Simulation summary

When TiWCoAl<sub>6</sub> (No. 3) is calculated with PET-OMat-S (machine-learned potential), the formation energy is -0.18 eV/atom.